Computed values

1. Sc2Se3O10 (P21/c, No. 14), free carriers (electrons): HSE highest power factor over relaxation time (600 K) 9.4 ×10¹⁰ W/(m K² s), highest power factor over relaxation time (900 K) 9.1 ×10¹⁰ W/(m K² s)
2. C6H8BKN4 (Cmc21, No. 36), valence-band holes: HSE06 + spin-orbit coupling (remark: The holes are so heavy that they may hop rather than move in bands, which the calculation assumes) highest power factor over relaxation time (300 K) 6.7 ×10¹⁰ W/(m K² s)
3. BiCa4SbS (I4mm, No. 107), free carriers (electrons): HSE06 + spin-orbit coupling highest power factor over relaxation time (300 K) 7.9 ×10¹⁰ W/(m K² s), highest power factor over relaxation time (600 K) 23 ×10¹⁰ W/(m K² s), highest power factor over relaxation time (900 K) 40 ×10¹⁰ W/(m K² s)
4. AsTe (P-3m1, No. 164), free carriers (electrons): r2SCAN + spin-orbit coupling (remark: The undoped crystal's own electrons and holes change the coefficient by 10 μV/K or more up to 10²⁰ per cm³ at 300 K, up to 10²⁰ at 600 K and up to 10²⁰ at 900 K, and the second set's often at heavier doping and lower temperature too. Those values hang on the overlap, and on giving electrons and holes the same relaxation time. r2SCAN can close a real gap) highest power factor over relaxation time (300 K) 16 ×10¹⁰ W/(m K² s), highest power factor over relaxation time (600 K) 45 ×10¹⁰ W/(m K² s), highest power factor over relaxation time (900 K) 76 ×10¹⁰ W/(m K² s)
5. TcO3F (P21/c), holes: r2SCAN + spin-orbit coupling (remark: The holes are so heavy that they may hop rather than move in bands, which the calculation assumes) highest power factor over relaxation time (600 K) 16 ×10¹⁰ W/(m K² s), highest power factor over relaxation time (900 K) 16 ×10¹⁰ W/(m K² s)
6. ordered Cd0.2Zn0.8S (P3m1, No. 156), valence-band holes: HSE06 + spin-orbit coupling highest power factor over relaxation time (300 K) 3.2 ×10¹⁰ W/(m K² s), highest power factor over relaxation time (600 K) 7.2 ×10¹⁰ W/(m K² s), highest power factor over relaxation time (900 K) 16 ×10¹⁰ W/(m K² s)
7. TaO2 (I41/a, No. 88), valence-band holes: r2SCAN + spin-orbit coupling (remark: The undoped crystal's own electrons and holes change the coefficient by 10 μV/K or more up to 10¹⁹ per cm³ at 600 K and up to 10²⁰ at 900 K, and the second set's often at heavier doping and lower temperature too. Those values, of which some even have their sign reversed, hang on the gap, and on giving electrons and holes the same relaxation time. r2SCAN usually makes a gap too narrow. HSE06 gives these bands a gap of 1.32 eV; The holes are so heavy that they may hop rather than move in bands, which the calculation assumes) highest power factor over relaxation time (300 K) 8.1 ×10¹⁰ W/(m K² s), highest power factor over relaxation time (600 K) 18 ×10¹⁰ W/(m K² s), highest power factor over relaxation time (900 K) 22 ×10¹⁰ W/(m K² s)
8. RbCdAuS2 (Pcca), electrons: HSE06 + spin-orbit coupling highest power factor over relaxation time (with a coefficient of at least 100 microvolt per K, 300 K) 4.6 ×10¹⁰ W/(m K² s)
9. ZrGeTe (P4/nmm), holes: r2SCAN + spin-orbit coupling (remark: The undoped crystal's own electrons and holes change the coefficient by 10 μV/K or more up to 10²¹ per cm³ at 300 K, up to 10²¹ at 600 K and up to 10²¹ at 900 K, and the second set's often at heavier doping and lower temperature too. Those values, of which some even have their sign reversed, hang on the overlap, and on giving electrons and holes the same relaxation time. r2SCAN can close a real gap. HSE06 gives these bands no gap) highest power factor over relaxation time (900 K) 1.1 ×10¹⁰ W/(m K² s)
10. Sb2O5 (C2/c, No. 15), valence-band holes: HSE06 + spin-orbit coupling highest power factor over relaxation time (300 K) 14 ×10¹⁰ W/(m K² s), highest power factor over relaxation time (600 K) 25 ×10¹⁰ W/(m K² s), highest power factor over relaxation time (900 K) 28 ×10¹⁰ W/(m K² s)
11. ordered W0.5Mo0.5S2 (P-6m2, No. 187), valence-band holes: HSE06 + spin-orbit coupling highest power factor over relaxation time (300 K) 3.4 ×10¹⁰ W/(m K² s), highest power factor over relaxation time (600 K) 9.8 ×10¹⁰ W/(m K² s), highest power factor over relaxation time (900 K) 21 ×10¹⁰ W/(m K² s)
12. Cu2ZnSnSe4 (I-42m), holes: HSE06 + spin-orbit coupling highest power factor over relaxation time (with a coefficient of at least 100 microvolt per K, 300 K) 7.2 ×10¹⁰ W/(m K² s), highest power factor over relaxation time (with a coefficient of at least 100 microvolt per K, 600 K) 35 ×10¹⁰ W/(m K² s)
13. ordered HgTe0.8Se0.2 (R3m, No. 160), free carriers (electrons): HSE06 + spin-orbit coupling highest power factor over relaxation time (with a coefficient of at least 100 microvolt per K, 300 K) 1.6 ×10¹⁰ W/(m K² s), highest power factor over relaxation time (with a coefficient of at least 100 microvolt per K, 600 K) 3.0 ×10¹⁰ W/(m K² s)
14. beta-As2Te3 (R-3m, No. 166), valence-band holes: HSE06 + spin-orbit coupling highest power factor over relaxation time (with a coefficient of at least 100 microvolt per K, 300 K) 14 ×10¹⁰ W/(m K² s)
15. Bi(SO4)F (C2/m), holes: HSE06 + spin-orbit coupling highest power factor over relaxation time (300 K) 17 ×10¹⁰ W/(m K² s), highest power factor over relaxation time (600 K) 28 ×10¹⁰ W/(m K² s), highest power factor over relaxation time (900 K) 31 ×10¹⁰ W/(m K² s)
16. 6H-ZnS, valence-band holes: HSE06 + spin-orbit coupling highest power factor over relaxation time (300 K) 8.4 ×10¹⁰ W/(m K² s), highest power factor over relaxation time (600 K) 25 ×10¹⁰ W/(m K² s), highest power factor over relaxation time (900 K) 47 ×10¹⁰ W/(m K² s)
17. TlPrTe2 (R-3m), holes: HSE highest power factor over relaxation time (with a coefficient of at least 100 microvolt per K, 900 K) 9.7 ×10¹⁰ W/(m K² s)
18. α-PbO2, free carriers (electrons): HSE06 + spin-orbit coupling highest power factor over relaxation time (with a coefficient of at least 100 microvolt per K, 900 K) 6.0 ×10¹⁰ W/(m K² s)
19. Sn3As2Te2S4 (R-3m), electrons: r2SCAN + spin-orbit coupling (remark: The undoped crystal's own electrons and holes change the coefficient by 10 μV/K or more up to 10¹⁸ per cm³ at 300 K, up to 10¹⁹ at 600 K and up to 10²⁰ at 900 K, and the second set's often at heavier doping and lower temperature too. Those values, of which some even have their sign reversed, hang on the gap, and on giving electrons and holes the same relaxation time. r2SCAN usually makes a gap too narrow. HSE06 gives these bands a gap of 0.18 eV) highest power factor over relaxation time (300 K) 10 ×10¹⁰ W/(m K² s), highest power factor over relaxation time (600 K) 32 ×10¹⁰ W/(m K² s), highest power factor over relaxation time (900 K) 53 ×10¹⁰ W/(m K² s)
20. IrS2 (Pnma), holes: r2SCAN + spin-orbit coupling (remark: The undoped crystal's own electrons and holes change the coefficient by 10 μV/K or more up to 10¹⁸ per cm³ at 600 K and up to 10²⁰ at 900 K, and the second set's often at heavier doping and lower temperature too. Those values hang on the gap, and on giving electrons and holes the same relaxation time. r2SCAN usually makes a gap too narrow. HSE06 gives these bands a gap of 1.11 eV) highest power factor over relaxation time (300 K) 14 ×10¹⁰ W/(m K² s), highest power factor over relaxation time (600 K) 25 ×10¹⁰ W/(m K² s), highest power factor over relaxation time (900 K) 32 ×10¹⁰ W/(m K² s)
21. ordered MoSe0.5S1.5 (P3m1, No. 156), free carriers (electrons): HSE06 + spin-orbit coupling highest power factor over relaxation time (300 K) 9.3 ×10¹⁰ W/(m K² s), highest power factor over relaxation time (600 K) 29 ×10¹⁰ W/(m K² s), highest power factor over relaxation time (900 K) 50 ×10¹⁰ W/(m K² s)
22. SnZnMgO4 (Imma, No. 74), valence-band holes: HSE06 + spin-orbit coupling highest power factor over relaxation time (300 K) 25 ×10¹⁰ W/(m K² s), highest power factor over relaxation time (600 K) 46 ×10¹⁰ W/(m K² s), highest power factor over relaxation time (900 K) 54 ×10¹⁰ W/(m K² s)
23. Ti2Pt2GaSb (I-42d), electrons: HSE06 + spin-orbit coupling highest power factor over relaxation time (300 K) 18 ×10¹⁰ W/(m K² s), highest power factor over relaxation time (600 K) 40 ×10¹⁰ W/(m K² s), highest power factor over relaxation time (900 K) 51 ×10¹⁰ W/(m K² s)
24. Ba4AsPO (Cmcm), holes: HSE06 + spin-orbit coupling highest power factor over relaxation time (with a coefficient of at least 100 microvolt per K, 300 K) 6.1 ×10¹⁰ W/(m K² s)